[DFT (LDA)] AlInP2 (aluminum indium phosphide) in P4/mmm (remark: doubtful): mean Fermi velocity = 5.687 10⁵ m/s
[DFT-PBEsol] Sb in Pm-3m: mean Fermi velocity = 16.23 10⁵ m/s, shear modulus (Hill average) = 24.20 GPa, Young's modulus (Hill average) = 64.60 GPa, elastic constant C11 = 159.4 GPa, elastic constant C12 = 18.22 GPa, elastic constant C44 = 9.47 GPa; vs measured: Sb (A7, R-3m): Young's modulus 78.5 GPa; Sb (R-3m): shear modulus 19.6 GPa (291 K)
[revPBE] indium in P63/mmc (remark: doubtful): mean Fermi velocity = 13.11 10⁵ m/s
[vdW-DF] MnFeSSe in R3m, +2.4% biaxial strain in the (10-10) plane: mean Fermi velocity = 2.865 10⁵ m/s, largest spin moment on one atom = 3.705 μB
[DFT-PBEsol] GaInPSb in P3m1 (remark: doubtful): mean Fermi velocity = 3.644 10⁵ m/s
[DFT (LDA)] HfRuN2 in P3m1, on the lattice of HfNbN2: mean Fermi velocity = 2.335 10⁵ m/s
[DFT-PBE] Se in C2/m: mean Fermi velocity = 5.890 10⁵ m/s
[LAK] L12 Ga3Lu (remark: doubtful): mean Fermi velocity = 8.393 10⁵ m/s